First-principles data

a-Ca2Ga2O5–Si interface
functional: r²SCAN
remark: a learned potential made the glass; this method failed its lab check
mass density of the insulator: 3.841 g/cm^3
optical permittivity of the dielectric: 3.170

a-Zr0.7Al0.3O1.85–1L-WS2 interface
functional: r²SCAN
remark: a learned potential made the glass; this method failed its lab check
mass density of the insulator: 4.710 g/cm^3
optical permittivity of the dielectric: 4.056

a-Hf2P2O9–GaN interface
functional: r²SCAN
remark: a learned potential made the glass
mass density of the insulator: 4.495 g/cm^3
optical permittivity of the dielectric: 2.609

amorphous Be0.9Si0.1O1.1 on monolayer WS2
functional: r²SCAN
remark: a learned potential made the glass; this method failed its lab check
mass density of the insulator: 2.351 g/cm^3
optical permittivity of the dielectric: 2.562

a-Sn0.9Zr0.1O2–AlGaAs2 interface
functional: r²SCAN
remark: a learned potential made the glass; this method failed its lab check
mass density of the insulator: 5.885 g/cm^3
optical permittivity of the dielectric: 3.958

amorphous Ta0.9Ga0.1O2.4 on monolayer WSe2
functional: r²SCAN
remark: a learned potential made the glass; this method failed its lab check
mass density of the insulator: 6.617 g/cm^3
optical permittivity of the dielectric: 3.832

a-Ta0.7Er0.3O2.2–4H-SiC interface
functional: r²SCAN
remark: a learned potential made the glass
mass density of the insulator: 7.731 g/cm^3
optical permittivity of the dielectric: 3.921

a-B2O3–InP interface
functional: r²SCAN
remark: a learned potential made the glass; this method failed its lab check
mass density of the insulator: 1.553 g/cm^3
optical permittivity of the dielectric: 1.930

a-Zr0.8Sc0.2O1.9–4H-SiC interface
functional: r²SCAN
remark: a learned potential made the glass
mass density of the insulator: 4.965 g/cm^3
optical permittivity of the dielectric: 4.429

a-Al0.5Pr0.5O1.29N0.14–4H-SiC interface
functional: r²SCAN
remark: a learned potential made the glass
mass density of the insulator: 5.043 g/cm^3
optical permittivity of the dielectric: 3.699

a-P0.9Hf0.1O2.45–GaN interface
functional: r²SCAN
remark: a learned potential made the glass
mass density of the insulator: 2.386 g/cm^3
optical permittivity of the dielectric: 2.108

a-Mg0.9La0.1O1.05–4H-SiC interface
functional: r²SCAN
remark: a learned potential made the glass
mass density of the insulator: 3.427 g/cm^3
optical permittivity of the dielectric: 3.068

amorphous Dy2Si2O7 on 3C-SiC
functional: r²SCAN
remark: a learned potential made the glass; this method failed its lab check
mass density of the insulator: 5.435 g/cm^3
optical permittivity of the dielectric: 2.987

a-Ga2O3–InP interface
functional: r²SCAN
remark: a learned potential made the glass; this method failed its lab check
mass density of the insulator: 4.987 g/cm^3
optical permittivity of the dielectric: 3.396

a-Si0.7Hf0.3O2–1L-WSe2 interface
functional: r²SCAN
remark: a learned potential made the glass; this method failed its lab check
mass density of the insulator: 3.711 g/cm^3
optical permittivity of the dielectric: 2.463

a-Ta2O5–GaSb interface
functional: r²SCAN
remark: a learned potential made the glass; this method failed its lab check
mass density of the insulator: 6.855 g/cm^3
optical permittivity of the dielectric: 3.909

a-SnTiO4–GaN interface
functional: r²SCAN
remark: a learned potential made the glass
mass density of the insulator: 4.488 g/cm^3
optical permittivity of the dielectric: 4.007

amorphous Tm0.6Ta0.4O1.9 on GaN
functional: r²SCAN
remark: a learned potential made the glass
mass density of the insulator: 8.552 g/cm^3
optical permittivity of the dielectric: 3.931

amorphous Si0.9Al0.1O1.19N0.51 on 4H-SiC
functional: r²SCAN
remark: a learned potential made the glass
mass density of the insulator: 2.425 g/cm^3
optical permittivity of the dielectric: 2.589

a-Ga0.6Al0.4O1.5–3C-SiC interface
functional: r²SCAN
remark: a learned potential made the glass; this method failed its lab check
mass density of the insulator: 4.226 g/cm^3
optical permittivity of the dielectric: 3.096

a-Hf0.8Zr0.2O2–1L-MoTe2 interface
functional: r²SCAN
remark: a learned potential made the glass; this method failed its lab check
mass density of the insulator: 8.292 g/cm^3
optical permittivity of the dielectric: 4.254

amorphous Ti0.6Tb0.4O1.8 on GaN
functional: r²SCAN
remark: a learned potential made the glass
mass density of the insulator: 5.376 g/cm^3
optical permittivity of the dielectric: 4.337

a-Nd0.7Al0.3O1.5–4H-SiC interface
functional: r²SCAN
remark: a learned potential made the glass
mass density of the insulator: 5.798 g/cm^3
optical permittivity of the dielectric: 3.732

a-BaSiO3–GaN interface
functional: r²SCAN
remark: a learned potential made the glass
mass density of the insulator: 3.955 g/cm^3
optical permittivity of the dielectric: 2.656